First-principles data

Rb₂Li₂MgZnSe₄ (No. 21)
functional: DFT-PBEsol
static dielectric constant κ: 10

Sr₂HgO₂Br₂ (No. 12)
functional: DFT-PBEsol
static dielectric constant κ: 11

BeZn₃TeS₃ (No. 160)
functional: GAM
static dielectric constant κ: 11

Zn₅SSe₄ (No. 119)
functional: DFT-PBEsol
static dielectric constant κ: 10

CuAgGe₂N₂O₂ (No. 6)
functional: r2SCAN+D3(BJ)-ATM
static dielectric constant κ: 8

MgGa₂Se₂STe (No. 1)
functional: DFT-r2SCAN
static dielectric constant κ: 9

CsNbO3 (R3m)
functional: DFT-PBEsol
static dielectric constant κ: 13

orthorhombic bismuth metasilicate (No. 36), -0.5% biaxial strain parallel to (100)
functional: DFT-r2SCAN
static dielectric constant κ: 35
measured: unstrained Bi2SiO5 (orthorhombic, Cmc21): static permittivity = 30

YCuSe₂ (No. 166)
functional: PBEsol+U
static dielectric constant κ: 10

KH2N (P21/m)
functional: DFT-PBEsol
static dielectric constant κ: 13

BaCaSeS (No. 1)
functional: DFT-PBEsol
static dielectric constant κ: 14

zinc orthosilicate (Zn₂SiO₄) (No. 227)
functional: DFT-PBEsol
static dielectric constant κ: 12
measured: Zn2SiO4 (willemite, R-3): static permittivity = 6.6 (ceramic, microwave frequency)

YInGe₂O₇ (No. 5), -1% biaxial strain parallel to (001)
functional: DFT-PBEsol
static dielectric constant κ: 13

AgTeO (No. 1), -1% biaxial strain parallel to (001)
functional: DFT-PBEsol
remark: doubtful
static dielectric constant κ: 19

Li₂CaBr₄ (No. 12)
functional: DFT-PBEsol
static dielectric constant κ: 6

CaPtAs₂O₈ (No. 12), +1% biaxial strain parallel to (001)
functional: DFT-PBEsol
static dielectric constant κ: 13

cadmium(II) sulfide (CdS) (No. 136)
functional: GAM
static dielectric constant κ: 10
measured: CdS (P63mc): static permittivity = 9.5 (single crystal, surface-wave substrate)

RbKAuP (No. 11)
functional: DFT-r2SCAN
remark: doubtful
static dielectric constant κ: 12

NaGeCl₃ (No. 161)
functional: DFT-r2SCAN
static dielectric constant κ: 5

BeZnCd2SeTe3 (Amm2)
functional: DFT-r2SCAN
remark: doubtful
static dielectric constant κ: 10

lutetium sesquiselenide (Lu₂Se₃) (No. 11)
functional: DFT-r2SCAN
remark: doubtful
static dielectric constant κ: 18

Ga₄Se₃STe₂ (No. 8)
functional: DFT-PBEsol
static dielectric constant κ: 10

Ca2SnF8 (C2/m), +0.75% shear strain between [010] and [001]
functional: DFT-PBEsol
static dielectric constant κ: 8

Fr2K2OCl2 (I4/mmm)
functional: DFT-r2SCAN
static dielectric constant κ: 8

LiCuAl2S4 (I-4), on the lattice of LiCuAl2Se4
functional: DFT-r2SCAN
static dielectric constant κ: 9

BaSrTe₂ (No. 166), under uniaxial strain of +3% in the [112̄0] direction, other dimensions fixed
functional: DFT-r2SCAN
static dielectric constant κ: 12

Cs4Au2PAs (Amm2)
functional: DFT-PBEsol
remark: doubtful
static dielectric constant κ: 15

SrHN (Cmcm)
functional: DFT-r2SCAN
static dielectric constant κ: 12

Ca5SeS3Te (Cm), on the lattice of Sr5SeS3Te
functional: DFT-PBEsol
static dielectric constant κ: 33

BaMgBiF (No. 129), -1% biaxial strain parallel to (001)
functional: DFT-r2SCAN
static dielectric constant κ: 15

CsNaS (No. 194)
functional: DFT-PBEsol
static dielectric constant κ: 12

ScSO (No. 8)
functional: DFT-PBEsol
static dielectric constant κ: 20